## ZrNiGa5 [#123]
DFT (r2SCAN) results
shear modulus: 44.2 GPa
Young's modulus: 117 GPa
Poisson ratio: 0.32
density: 7.36 g/cm³
hydrostatic bulk modulus: 111 GPa
universal anisotropy index: 0.51